DFT results

Within r²SCAN ΔSCF, InGaZnO4 [P2/m] (Ga and Zn ordered in rows, atom: In with 6 O at 2.15 to 2.21 Å) (remark: such values missed their lab check) is found to have a core-level In 3d binding-energy shift (relative to the mean over In's sites in the perfect crystal) of 0.03 eV.